According to MS-B86bl, a (1 0 0)-oriented surface of BaCu2Sb2 [P4/nmm] (9.3 Å thick layer) has a N(E) within ~0.2 eV of E_F of 0.423 states/eV per atom. At the HSE06 level, a (1 1 0)-oriented surface of NaCl-type GaTe (4.1 Å thick layer) shows a N(E) within ~0.2 eV of E_F of 0.256 states/eV per atom. According to HSEsol, a (1 1 0)-oriented surface of TiNb2 [I4/mmm] (11.5 Å thick layer) has a N(E) within ~0.2 eV of E_F of 1.145 states/eV per atom. According to PBEsol, the (100) surface of LaCu2GaGe [P4/nmm] (8.4 Å film) has a N(E) within ~0.2 eV of E_F of 0.764 states/eV per atom. According to mTASK, a two-dimensional crystal of ZrTi3Te8 [R-3m] (N = 3 layers) (remark: doubtful) has a N(E) within ~0.2 eV of E_F of 0.201 states/eV per atom. At the HSE06 level, Ta8Pd [I4/mmm] shows a N(E) within ~0.2 eV of E_F of 0.566 states/eV per atom. At the PBEsol level, the (100) surface of MgY2Ga2 [P4/mbm] (14.6 Å film) shows a N(E) within ~0.2 eV of E_F of 0.829 states/eV per atom. At the HSE12s level, a (1 0 0)-oriented surface of Co3Ni [Pmmn] (7.9 Å thick layer) (remark: doubtful: the cells may be in different spin or electronic states, so their differences needn't come from the stated change) shows a N(E) within ~0.2 eV of E_F of 0.210 states/eV per atom, a spin polarisation in the vicinity of the Fermi level of -6.61 % and a maximum atom-resolved spin moment of 2.255 Bohr magnetons. According to WC, a (1 0 0)-oriented surface of AgIn4 [I4/m] (6.9 Å thick layer) (remark: doubtful) has a N(E) within ~0.2 eV of E_F of 0.479 states/eV per atom. At the r2SCAN level, the (11-20) surface of BaPd2Ge [P63/mmc] (4.4 Å film) (remark: doubtful) shows a N(E) within ~0.2 eV of E_F of 0.263 states/eV per atom. At the PBEsol level, a (11-20)-oriented surface of Pt2SnBi [P-6m2] (4.2 Å thick layer) (remark: doubtful) shows a N(E) within ~0.2 eV of E_F of 0.307 states/eV per atom. According to HSE06, a (110) surface slab of Sr2MgAu (approximately 8 Å thick, indexed in the ordered unit cell, with Pt on the outermost Au sites) (remark: doubtful) has a N(E) within ~0.2 eV of E_F of 0.598 states/eV per atom. According to r²SCAN+D3(BJ), TaPt2S3Se3 [Cm] has a N(E) within ~0.2 eV of E_F of 0.477 states/eV per atom. According to HISS, a (0 0 1)-oriented surface of Co2PtNi8 [C2/m] (10.7 Å thick layer) (remark: doubtful: the cells may be in different spin or electronic states, so their differences needn't come from the stated change) has a N(E) within ~0.2 eV of E_F of 0.240 states/eV per atom, a spin polarisation in the vicinity of the Fermi level of -10.91 % and a maximum atom-resolved spin moment of 2.374 Bohr magnetons. At the r²SCAN-L level, MoRh3Al2 [P4/mmm] shows a N(E) within ~0.2 eV of E_F of 0.397 states/eV per atom. According to LDA, a (10-10)-oriented surface of Hf3Au2CuAl3 [P-62m] (11.6 Å thick layer) has a N(E) within ~0.2 eV of E_F of 0.660 states/eV per atom. According to HSE06, the (100) surface of BaLaBi [I4/mmm] (9.9 Å film) has a N(E) within ~0.2 eV of E_F of 0.921 states/eV per atom. At the r²SCAN+SOC level, VPt3Zn2 [P4/mmm] shows a N(E) within ~0.2 eV of E_F of 0.496 states/eV per atom. According to HSE06, a (1 0 0)-oriented surface of ScZr2Ni2 [P4/mbm] (10.9 Å thick layer) has a N(E) within ~0.2 eV of E_F of 0.519 states/eV per atom. According to WC, a (100) film of PdCu8 (about 12 Å thick ({110} on the underlying cubic axes), with Ag for the outermost Cu) (remark: doubtful) has a N(E) within ~0.2 eV of E_F of 0.306 states/eV per atom. At the HSE06 level, a (11-20)-oriented surface of PtAg2Cu3 [R3m] (8.1 Å thick layer) shows a N(E) within ~0.2 eV of E_F of 0.303 states/eV per atom. At the PBEsol level, Cr3Fe3GeAs2 [P-62m] shows a N(E) within ~0.2 eV of E_F of 0.873 states/eV per atom, a spin polarisation in the vicinity of the Fermi level of 31.93 % and a maximum atom-resolved spin moment of 1.928 Bohr magnetons. At the SCAN+rVV10 level, a (1 0 1)-oriented surface of Ti2Ge [I4/mcm] (3.9 Å thick layer) shows a N(E) within ~0.2 eV of E_F of 1.266 states/eV per atom. At the SCAN+rVV10 level, BaGaAl [P-6m2] shows a N(E) within ~0.2 eV of E_F of 0.594 states/eV per atom and a mean carrier speed at the Fermi energy of 3.286 10⁵ m/s. At the HSE06 level, ZrTa2C [Cmmm] shows a N(E) within ~0.2 eV of E_F of 0.437 states/eV per atom and a mean carrier speed at the Fermi energy of 4.774 10⁵ m/s. At the PBEsol level, a (1 1 0)-oriented surface of CoPt5Cu4 [P4/mmm] (7.7 Å thick layer) shows a N(E) within ~0.2 eV of E_F of 0.897 states/eV per atom, a spin polarisation in the vicinity of the Fermi level of -23.65 % and a maximum atom-resolved spin moment of 2.088 Bohr magnetons. At the BLYP level, the (110) surface of MgNi2Al [Fm-3m] (6.2 Å film) shows a N(E) within ~0.2 eV of E_F of 0.571 states/eV per atom. According to PBEsol, a (10-10)-oriented surface of Mn2ZnC [P6_3/mmc] (9.7 Å thick layer) has a N(E) within ~0.2 eV of E_F of 0.705 states/eV per atom, a spin polarisation in the vicinity of the Fermi level of 4.01 % and a maximum atom-resolved spin moment of 2.678 Bohr magnetons. At the r2SCAN level, a (100) film of AgCu4Al2 (about 8 Å thick (on the ordered crystal's own axes), with Ir for the outermost Ag) shows a N(E) within ~0.2 eV of E_F of 0.363 states/eV per atom. According to HSEsol, a sheet of 1T-PdSe2 [P-3m1] (3 layers) has a N(E) within ~0.2 eV of E_F of 0.262 states/eV per atom. At the PBEsol level, a (1 0 0)-oriented surface of CaLaZn [I4mm] (9.0 Å thick layer) shows a N(E) within ~0.2 eV of E_F of 1.174 states/eV per atom. At the PBEsol level, the (110) surface of VCrFeSi [F-43m] (4.0 Å film) (remark: doubtful) shows a N(E) within ~0.2 eV of E_F of 0.764 states/eV per atom, a spin polarisation in the vicinity of the Fermi level of -26.42 % and a maximum atom-resolved spin moment of 2.039 Bohr magnetons.